Compound; Case; Functional; Remark; Stable charge state at the VBM of amorphous InGaZn₄O₇ [e]; Thermodynamically stable charge state for EF at the a-InGaZn₄O₇ CBM [e]
Ga interstitial near the amorphous Al₂O₃/amorphous InGaZn₄O₇ interface; 0.2 Å deep in a-Al₂O₃ from interface 1, 4 O bonded in charge state +3, 3 O + 2 Zn bonded in charge state +1; HISS; "one site in one model; shallow levels aren't counted; includes a wider rearrangement of the stack; the defect moves or rebonds away from this site; its depth differs with its charge"; 3; 1